Simulation summary

Within DFT-r2SCAN, a (111)-oriented surface of ThCs2Cl6 (Fm-3m) (thickness t = 12.3 Å) is found to have a γ_surf of 0.06 J/m2.

A (100)-oriented surface of GeSiC (I-4m2) (thickness t = 8.3 Å) was studied in r2SCAN+D3(BJ), where its γ_surf equals 1.64 J/m2.

Within DFT-HSE06, a (110)-oriented surface of Sc3Y2 (I4/mmm) (thickness t = 9.5 Å) (remark: doubtful: it includes the strain energy of another functional's geometry) is found to have a γ_surf of 1.04 J/m2.

Within SevenNet-0 (machine-learned potential), a (110)-oriented surface of InCoRhSc (F-43m) (thickness t = 4.4 Å) is found to have a γ_surf of 1.37 J/m2.

Within SevenNet-0 (machine-learned potential), a (001)-oriented surface of AlPt6Mg5 (Immm) (thickness t = 12.4 Å) is found to have a γ_surf of 1.19 J/m2.

Within MEAM (force field), a (0001)-oriented surface of Mn (manganese) (P63/mmc) (thickness t = 15.9 Å) is found to have a γ_surf of 1.33 J/m2.

A (10-11)-oriented surface of Au3Pd3Mg (P63/m) (thickness t = 7.6 Å) was studied in vdW-DF3-opt2 (remark: doubtful: it includes the strain energy of another functional's geometry), where its γ_surf equals 1.60 J/m2.

A (110)-oriented surface of La4As2TeS (Imma) (thickness t = 6.1 Å) was studied in HISS (remark: doubtful: it includes the strain energy of another functional's geometry), where its γ_surf equals 0.58 J/m2.

Within PET-OMat-S (machine-learned potential), the (001) surface of Ta6W5Al (Immm) (6.8 Å film) is found to have a γ_surf of 2.96 J/m2.

A (110)-oriented surface of AuScBaTe3 (Cmcm) (thickness t = 4.2 Å) was studied in DFT-r2SCAN (remark: doubtful: it includes the strain energy of another functional's geometry), where its γ_surf equals 0.49 J/m2.

The (010) surface of Ca2MgWO6 (P21/c) (8.3 Å film) was studied in GAM (remark: doubtful: it includes the strain energy of another functional's geometry), where its γ_surf equals 1.15 J/m2.

A (010)-oriented surface of VAu2BaSe4 (I222) (thickness t = 7.8 Å) was studied in DFT-PBEsol, where its γ_surf equals 0.14 J/m2.